First-principles data

- orthorhombic NiV2Ta3 [Cmmm]: r2SCAN-L (remark: doubtful: it includes the strain energy of another functional's geometry) mixing enthalpy with respect to Cmmm V5Ni and Cmmm Ta5Ni -21.45 meV/atom